{"compound": "tetragonal lanthanum gold silicide (LaAu2Si2)", "space_group": "P4/nmm", "method": "PET-OMat-S (machine-learned potential)", "stiffness matrix element C44 [GPa]": 52.65, "Hill-averaged Poisson ratio": 0.330, "speed of sound (longitudinal, polycrystalline) [km/s]": 4.007, "polycrystalline shear wave velocity [km/s]": 2.017, "elastic-constant Debye temperature T_D [K]": 248.1}